First-principles data

Task: estimate the GFN1-xTB (tight binding) result for NbW8 [No. 139].
Answer: lowest zone-center optical phonon frequency (negative if imaginary) 89.01 cm-1

Q: What does PBEsol give for Cs4CuAgAs2 [C2/m]?
A: The volume per atom is 34.2 A^3/atom.

Q: What does EAM (force field) give for Co5CuAg6 [No. 65] (remark: without LO-TO splitting)?
A: The highest-frequency Γ mode without LO–TO splitting is 231 cm-1.

Q: What does r2SCAN give for K2TeBr6 [I4/m] (remark: doubtful)?
A: The hole effective mass (harmonic mean over directions) is 1.976 m₀.

Q: What does r²SCAN+rVV10 give for Mn3AlB4 [No. 47] (-1% isotropic strain within the (001) plane)?
A: The magnetic moment is 0.81 μ_B/atom.

Task: estimate the PBEsol+DMFT result for MnCo8 [No. 139].
Answer: largest long-lived d-shell local moment in the paramagnetic state 3.112 μB and maximum short-time (τ = 0) d-shell moment 3.412 μB

Task: estimate the HSE06 result for Mg4ZnSe5 [R-3m].
Answer: calculated bandgap energy 1.83 eV

Q: What does PBEsol+SOC give for NpSi3 [P4/mmm] (+2.4% biaxial strain in the (001) plane)?
A: The magnetic moment is 0.00 μ_B/atom.

Q: What does r2SCAN give for SrSe4 [C2/c]?
A: The hole effective mass (harmonic mean over directions) is 0.574 m₀.

Q: What does PBEsol give for Ba2CoCuN [No. 123]?
A: The C33 is 258.4 GPa, the C44 is 18.24 GPa, the ν_H is 0.289, the longitudinal wave velocity of the polycrystalline aggregate is 4.133 km/s, the aggregate shear-wave velocity V_S is 2.251 km/s and the elastic Debye temperature θ_D is 266.9 K.

Q: What does SevenNet-l3i5 (machine-learned potential) give for V2CrC2 [No. 36]?
A: The E_form is -0.42 eV atom⁻¹.

Task: estimate the r2SCAN result for Ba3PbW2O6F8 [No. 1].
Answer: calculated lowest direct band-gap energy E_dir 3.945 eV

Task: estimate the PBEsol result for PuIn3 [No. 123] (under biaxial strain of +2.4% in the (001) plane, other dimensions fixed) (remark: not the ground state).
Answer: mean nearest-neighbor separation 3.278 Å, shortest In nearest-neighbour distance 3.278 Å and longest In–neighbour distance in the first coordination sphere 3.312 Å

Q: What does WC give for InAlPBi [No. 156]?
A: The E_form is -0.06 eV atom⁻¹.

Q: What does r2SCAN give for Ru5Pd2Si2Ge2 [No. 156] (remark: doubtful: it includes the strain energy of another functional's geometry)?
A: The E_form is -0.18 eV atom⁻¹.

Q: What does r2SCAN give for Nb2O5 [No. 51] (+2% isotropic strain within the (001) plane) (remark: doubtful)?
A: The strain energy per atom is 12.77 meV atom⁻¹.

Q: What does r2SCAN give for Na3P [No. 221]?
A: The calculated bandgap energy is 0.61 eV.

Q: What does PBEsol+DMFT give for Pb2Pd3O5 [No. 65] (15 GPa)?
A: The largest long-lived d-shell local moment in the paramagnetic state is 0.081 μB, the maximum short-time (τ = 0) d-shell moment is 0.875 μB and the QP mass enhancement is 1.147.

Task: estimate the PET-OMAD-S+D3(BJ) (machine-learned potential) result for 87R-SiC (under biaxial strain of +2.4% in the (0001) plane, other dimensions fixed).
Answer: strain energy per atom 20.87 meV atom⁻¹ and mean in-plane normal stress in the tension-positive convention 12.99 GPa

Q: What does r2SCAN give for Sr3TiAl2O9 [P-3m1] (+2% uniaxial strain along [0001])?
A: The volume per atom is 11.4 A^3/atom.

Q: What does MACE-MPA-0 (machine-learned potential) give for RuIr6Ag3 [P3m1]?
A: The lowest zone-center optical phonon frequency (negative if imaginary) is 17.80 cm-1.

Q: What does PBEsol give for Na2MnF6 [C2/m] (on the lattice of Ag2MnF6)?
A: The magnetic moment is 0.33 μ_B/atom.

Q: What does vdW-DF give for ZnAl4As4S [R3m]?
A: The electron effective mass m* is 0.19 m₀.

Q: What does AM05 give for Ti3Co2Au3 [No. 189] (8 GPa)?
A: The electronic DOS in a window of about ±0.2 eV centered on the Fermi energy is 0.756 states/eV per atom.

Q: What does r2SCAN give for BaCr2GaO8 [No. 147] (moments aligned ferromagnetically)?
A: The calculated bandgap energy is 0.00 eV.

Task: estimate the r²SCAN+D3(BJ) result for C7H16F3NO3S [P-1] (at 2 GPa) (remark: doubtful).
Answer: hole effective mass (harmonic mean over directions) 8.076 m₀

Q: What does DD-RSH-CAM+SOC give for CH6N3O4Re [No. 2] (6 GPa)?
A: The strong-absorption onset (α = 10 μm⁻¹) is 6.379 eV, the power reflection coefficient at 589 nm is 8.779 %, the index of refraction n for 589 nm light is 1.842, the k (589 nm) is 0.000, the index of refraction n for 193 nm light is 2.301 and the k (193 nm) is 0.160.

Q: What does HSE06 give for Na2HgMnCl6 [No. 146]?
A: The highest spin magnetic moment among all atomic sites is 4.546 μB.

Q: What does HSE06+D3(BJ) give for C26H18Se2 [P-1] (at 0.5 GPa)?
A: The calculated lowest direct band-gap energy E_dir is 2.657 eV.

Q: What does PBEsol give for Cs2CdSbH [P21/m] (remark: doubtful)?
A: The hole effective mass (harmonic mean over directions) is 2.551 m₀.

Task: estimate the PET-OMat-S (machine-learned potential) result for Pt16BiAs [No. 12] (remark: without LO-TO splitting).
Answer: highest-frequency Γ mode without LO–TO splitting 171 cm-1

Task: estimate the r2SCAN result for MgHg2S3 [No. 8] (ordered Cm structure).
Answer: strong-absorption onset (α = 10 μm⁻¹) 2.305 eV, power reflection coefficient at 589 nm 22.38 %, index of refraction n for 589 nm light 2.740, k (589 nm) 0.363, index of refraction n for 193 nm light 2.480 and k (193 nm) 1.302